Computed values

1. SrLa4ON4 (I4/m): HSE theoretical least direct gap 1.38 eV, theoretical band gap with spin-orbit coupling 1.31 eV
2. Sc3GeSe2 (C2/m): r2SCAN+rVV10 shear modulus 58 GPa, Young's modulus 141 GPa
3. La3SbN2 (Pmmn): r²SCAN bulk modulus 69 GPa
4. Rb3AgNb4(PO4)8 (P1): HSE theoretical band gap 3.66 eV
5. TmAgS2 (I41md): HSE formation energy -1.50 eV per atom
6. Sc4AsTe3 (Cmmm), (201) face: r²SCAN adsorption energy of whole H2 in r2SCAN -0.18 eV
7. Sc3PdCu8 (P3m1): r²SCAN net magnetic moment 0.00 μB per atom
8. thortveitite-type Sc2Ge2O7 (C2/m), iron interstitial (Fe_i): r²SCAN (remark: with the framework broken) binding energy of one added Fe atom -3.19 eV
9. CaLaGe3 (Cmcm), (131) face: r²SCAN surface energy 0.68 J/m²
10. CdMnAl4Se8 (P-4): r²SCAN formation energy -0.99 eV per atom
11. CoNiAs2 (P-3m1): r²SCAN density 8.06 g/cm³, energy above competing phases 43 meV/atom, cohesive energy 4.00 eV/atom, states at Fermi level 0.57 per eV per atom
12. Ti3PdZn2 (P4/mmm): r2SCAN+rVV10 bulk modulus 133 GPa
13. Hf44WB90 (Cmmm): r²SCAN net magnetic moment 0.00 μB per atom
14. Sc12Co6Al (Im-3): r²SCAN largest atomic moment 0.83 μB, magnetisation 0.03 T, size of the spin polarisation at Fermi level 32 %, lead of parallel spins over the best other order 14 meV per magnetic atom
15. Nb15PbB16 (Cmm2): r²SCAN bulk modulus 253 GPa
16. CaAcIn (P63/mmc), (11-24) face: r²SCAN surface energy 0.84 J/m²